Simulation summary

[DFT (PBEsol)] (101)-oriented alpha-cristobalite SiO₂ with 4.9 Q3 Si-OH surface sites per nm², band of the O-H stretch of weakly hydrogen-bonded OH bonded to Si (the higher in wavenumber of 2 such; 2 modes per cell) at the reacting site before the step O-SiMe3* + AlCl3 → O-AlCl2* + SiMe3Cl (earlier: SiMe3(NMe2) binds at O-H and loses NMe2 as HNMe2), in-plane cell area of 1.6 nm² (remark: not checked against measurements): infrared intensity (per cell, field normal to the surface) = 0.5 km/mol